First-principles data

Fr2Li2ZnCuPo4 in C222 by PET-MAD-S 1.6 (machine-learned potential) → bulk elastic modulus 23 GPa
Hf3AgGa2 in P4/mmm by PET-OMat-S (machine-learned potential) → bulk elastic modulus 109 GPa
Ti3IrAgIn3 in P-6 by DFT (PBEsol) → bulk elastic modulus 116 GPa
Ba2YAsO6 in Fm-3m by PET-OMat-S (machine-learned potential) → bulk elastic modulus 136 GPa
Cd2Zn3S3Te2 in R3m by Stillinger-Weber (force field) → bulk elastic modulus 80 GPa
MgGdCu2 in Fm-3m by DFT (r2SCAN) → bulk elastic modulus 72 GPa
Zr5Te in C2/m by DFT (PBEsol) → bulk elastic modulus 102 GPa
Mg4STe3 in Amm2 by PET-OMat-S (machine-learned potential) → bulk elastic modulus 37 GPa
Sn4N4At3Br in Fmm2 by rVV10 → bulk elastic modulus 40 GPa
As4TeSe3Cl4 in P1 by PET-OMat-S+D3(BJ) (machine-learned potential) → bulk elastic modulus 24 GPa
Mg4SbAs7 in P1 by PET-OMat-S (machine-learned potential) → bulk elastic modulus 40 GPa
Pd4GeSi in P4/mmm by DFT (PBEsol) → bulk elastic modulus 170 GPa
Ta3NbW2Mo2 in Pmm2 by PET-OMat-S (machine-learned potential) → bulk elastic modulus 227 GPa
LaRu2Ga2 in I4/mmm by DFT (PBEsol) → bulk elastic modulus 118 GPa
MoIr in P4/mmm by PET-OMAD-S (machine-learned potential) → bulk elastic modulus 304 GPa
Sc3HfSb2C2 in P3m1 by SevenNet-l3i5 (machine-learned potential) → bulk elastic modulus 104 GPa
Cd3SeSTe in C2221 by DFT (PBEsol) → bulk elastic modulus 50 GPa
Li3HfZr2Se6 in P-31m by PET-OMAD-S (machine-learned potential) → bulk elastic modulus 53 GPa
MgZnCdSe3 in P1 by MACE-MPA-0 (machine-learned potential) → bulk elastic modulus 46 GPa
Ca2Pd2Cu in Immm by DFT (PBEsol) → bulk elastic modulus 75 GPa
HfRuSi in Pnma by DFT (r2SCAN) → bulk elastic modulus 208 GPa
Ta2BeNb3 in R-3m by DFT (PBEsol) → bulk elastic modulus 181 GPa
LaAlGe2 in P-3m1 by PET-MAD-S 1.6 (machine-learned potential) → bulk elastic modulus 64 GPa
NbWSSe3 in P3m1 by GFN1-xTB (tight binding) → bulk elastic modulus 52 GPa